DFT results

With HSE06 on r2SCAN geometries, we obtain for an O atom (bonded to 2 In and 2 Zn; 3.15 Å from the defect) at interstitial H (charge +1; as a hydroxyl; nearest metals Zn at 2.3 Å, Ga at 2.5 Å, In at 2.6 Å, Zn at 2.8 Å and In at 2.9 Å) in low-density amorphous structure of InGaZnO4 at 5.53 grams per cubic centimetre (remark: such values missed their lab check; a learned potential made the glass) a quadrupole coupling C_Q of ¹⁷O of 1.74 MHz.